First-principles data

Calculations on the etch step (*N)SiF3 + COF2(g) → *N(COF) + SiF4(g) (COF2 breaking the last Si-N back bond; once the site has reacted with 2 HF; the site also has a dative bond) on NH<sub>2</sub>/NH-terminated β-Si<sub>3</sub>N<sub>4</sub>(0001) (6.0 NH<sub>2</sub>/nm², 6.0 NH/nm²) (supercell cross-section 1.50 nm²) with HSE06-D3(BJ)//r²SCAN+rVV10 (remark: not checked against measurements; other bonds change too; the by-product is still bonded; the reference surface relaxed to a lower form) yield an energy of the adsorbed products relative to the separated reactants of -0.95 eV and an E<sub>des</sub> of the gaseous product of 0.06 eV.

With r²SCAN+rVV10, we obtain for the removal of one surface atom as CO2(g) on diamond(111), with one H on each top C atom, after adsorbing 9.1 O per nm² (0.88 nm^2 surface supercell) (remark: not checked against measurements; an upper bound) an E<sub>rem</sub>, lowest value among the sites found, any ligands sourced from the surface of 4.13 eV.

With r²SCAN+rVV10, we obtain for a C atom (bonded to 3 H and N; C-N 1.45 Å; one of 4 alike) of intact adsorbed Sn(NMe2)4 on bare (111)-oriented aluminum surface (coverage = 0.91/nm2) (remark: partly dissociated, with a bond stretched by over 18%; at best metastable, as a reacted form is lower) a minimum bond distance r<sub>min</sub>(C–H) of 1.09 angstrom, a max. C-H bond distance of 1.10 angstrom and a height h above the top non-H atom of the adsorbate-free slab of 5.4 angstrom.

With DD-PBE0 on HSE06 geometries, we obtain for substitutional iridium on the titanium site in tetragonal SrTiO<sub>3</sub> (charge 0, spin 1/2, about C1 symmetry, nucleus: Sr with 12 O at 2.65 to 2.87 Å, 3.38 Å from the atom with the most spin) (remark: some of the distortion may be the host's own; the isotropic part lacks core polarization) a strontium-87 Fermi-contact hyperfine coupling of -0.43 MHz and an axial hyperfine constant b(⁸⁷Sr) (with A∥ = a + 2b) of -0.15 MHz.